Calculated properties

r²SCAN shifted to the HSE06 gap+SOC predicts that ThIn₂PbTe₄ (#10) has an index of refraction at 589 nm for light polarized 50° from the c-axis of 4.32, a nb(589 nm) of 4.42 and a refractive index for 589 nm light polarised at an angle of 32° to the a-axis of 4.99.
r²SCAN+rVV10 shifted to the HSE06 gap gives TbCsTe₄ (#125) a n(E ⊥ c) at 589 nm of 4.50 and an index of refraction for c-polarized light (589 nm) of 2.63.